{"compound": "bare W(110) versus amorphous Si3N4 with 4.3 NH2 and 4.3 NH per nm²", "system": "initial uptake of dichlorobis(cyclopentadienyl)hafnium after the inhibitor (dimethylamino)trimethylsilane (100 Pa; a full layer wherever it stays), precursor at 10 Pa", "method": "transition-state theory on r2SCAN+rVV10 (no better than guessing on published processes)", "remark": "this method missed its lab check on sticking probabilities; first steps on ideal surfaces, not a film's selectivity; one patch of a glass that a learned potential made; the reference surface relaxed to a lower form; the slab has a lower form; this approach missed its lab check on selectivity; uptake on W(110) is rough", "log10 of the uptake rate ratio of W(110) to Si3N4 at 150 °C": 0.8, "log10 of the uptake rate ratio of W(110) to Si3N4 at 250 °C": 0.1, "log10 of the uptake rate ratio of W(110) to Si3N4 at 350 °C": -0.1}